DFT results

According to PBE, ZrSn2TiO8 (I-4) has a conduction-band effective mass of 0.74 m_0.
According to PBE, KTaO3 (R3m) has a calculated Eg of 2.18 eV. As measured, KTaO3 (Pm-3m) has a band gap of 3.4 eV.
At the PBE level, NiAs-type CrTe (shear strain of +0.75% between the [11-20] and [0001] directions) shows an avg. NN distance rNN of 2.838 Å, a minimum first-shell coordination distance d_min of Cr of 2.838 Å and a longest Cr–X distance (X = first-shell neighbor) of 3.131 Å.
At the PBE level, Mn2FePtPd4 (Pmm2) (remark: not the ground state) shows a magnetic moment per atom of 1.53 Bohr magnetons per atom.
According to PBE, Na2S (P63/mmc) has a conduction-band effective mass of 0.24 m_0.
According to MACE-MPA-0 (machine-learned potential), HfTiSn2O8 (P3m1) ([0001] axis strained uniaxially by +1.5%) has a volume per atom of 28.9 Å³/atom.
According to SevenNet-0 (machine-learned potential), Cu2Zn3O5 (R3m) has a c44 of 22.64 GPa.
According to EAM (force field), FeCoNi2 (R-3m) has a volume per atom of 11.1 Å³/atom.
According to HSE06@PBE, a two-dimensional (2D) nanosheet of MoTe2 (uniaxial ΔL/L0 = +4.5% along the in-plane direction orthogonal to a shortest lattice vector) has a calculated Eg of 1.49 eV.
At the LDA level, InBNP (R3m) shows a K0 of 139 GPa.
At the r2SCAN+rVV10 level, β-NbNO shows a conduction-band effective mass of 1.03 m_0.
According to r²SCAN, Ga2ScAlO6 (P1) (+0.5% biaxial strain in the (100) plane) has a volume per atom of 10.8 Å³/atom.
At the LDA level, Cd2SnGeAs4 (P1) shows a formation energy from the elements of -0.02 eV/atom.
At the SevenNet-0 (machine-learned potential) level, CrTaO4 (I41md) (biaxially strained by +1% in the (001) plane) shows a strain energy Es of 2.158 meV atom⁻¹ and a mean in-plane stress σ∥ (positive = tensile) of 3.010 GPa.
At the MEAM (force field) level, L10 NiFe (P4/mmm) (biaxially strained by -1.2% in the (001) plane) shows a strain energy Es of 3.760 meV atom⁻¹ and a mean in-plane stress σ∥ (positive = tensile) of -4.460 GPa.
At the WC level, SrFeO2 (P4/mmm) (antiferromagnetic order between adjacent (001) planes) shows a magnetic moment per atom of 0.00 Bohr magnetons per atom.
According to LDA, SrCaTe2 (R-3m) has a volume per atom of 32.5 Å³/atom.
At the r²SCAN level, LiMgPdSn (F-43m) shows a lowest ω_opt(Γ) (< 0 if imaginary) of 125.7 cm-1.
According to r²SCAN, GaAlSb2 (R3m) has a c13 of 26.89 GPa, a c33 of 110.7 GPa, a c44 of 28.49 GPa, a VRH Poisson's ratio of 0.251, a Vickers hardness HV from an empirical formula of 4.926 GPa and a vL (polycrystal) of 4.506 km/s. In the lab, Al0.5Ga0.5Sb (alloy, F-43m) shows a Knoop hardness of 335 kgf/mm², or 3.29 GPa (polycrystal).
According to PBEsol, Sc2YInO6 (Cm) has a formation energy from the elements of -3.07 eV/atom.
According to r²SCAN, GeTe (P63/mmc) (remark: doubtful) has a density of electronic states g(E) within roughly 0.2 eV on either side of the Fermi level of 0.116 states/eV per atom.
At the r²SCAN level, SnGeO4 (P-421m) shows a conduction-band effective mass of 0.22 m_0.
According to PBEsol, Zr2AsN2 (I4/mmm) (under an applied pressure of 2 GPa) has a lowest ω_opt(Γ) (< 0 if imaginary) of 42.43 cm-1.
According to rev-vdW-DF2, PbSiCSn (P3m1) has a formation energy from the elements of 0.36 eV/atom.
According to PBEsol, Nb2WMoS8 (Pmm2) (remark: doubtful: the average over energy may be far from the value at the Fermi level itself, and can even change the other way) has a density of electronic states g(E) within roughly 0.4 eV on either side of the Fermi level of 0.439 states/eV per atom.
According to PBEsol, Pb3SnSeTe3 (P4/mmm) ([110] axis strained uniaxially by +0.5%) has an average lateral strain of -0.022 %.
According to PBEsol, InAlPSb (Pmm2) ([001] axis strained uniaxially by -2%) has a longest P–X distance (X = first-shell neighbor) of 2.577 Å and an average lateral strain of 0.691 %.
According to PBE, PtCuAl4 (P4/mmm) has a volume per atom of 17.1 Å³/atom.
At the MS2 level, cubic BaTiO3 (Pm-3m) (biaxially strained by -2% in the (001) plane) shows a calculated Eg of 2.02 eV. In experiments on unstrained BaTiO3 (Pm-3m), the band gap is 3.41 eV (thermal gap from high-temperature equilibrium conductivity (above 600 C), conductivity minimum vs PO2).
According to LDA, Hf4Si3Ge (Cmmm) has a volume per atom of 16.9 Å³/atom.
At the LDA (VWN) level, FeCl2 (Fm-3m) (remark: not the ground state; doubtful: the average over energy may be far from the value at the Fermi level itself, and can even change the other way) shows a density of electronic states g(E) within roughly 0.2 eV on either side of the Fermi level of 1.732 states/eV per atom.
According to vdW-DF-cx, Rb2Au2Hf2PN3 (Fmm2) has a conduction-band effective mass of 0.36 m_0.